Pca2₁ ZrO2 with Sc on 6.25% and Ta on 6.25% of the cation sites (stress-free, one quasi-random Zr28Sc2Ta2O64 cell, uniform polarization reversal with oxygen crossing the cation planes, through Pbcm) was studied in HSE06 on r2SCAN+rVV10 geometries (remark: not checked against measurements), where its polarisation switching barrier equals 159.2 meV per formula unit.
the aqueous equilibrium [WO2Cl(OH)2(H2O)]⁻ ⇌ [WO2Cl(OH)3]²⁻ + H⁺ was studied in LC-ωPBE-D3(BJ)/SMD//B3LYP-D4 with no outer waters and a literature proton hydration energy (remark: the same calculation in ωB97M-V/SMD missed its lab check; the method's mean absolute error on like measurements is 4.1 log units), where its pK_a at 25 °C equals 12.2.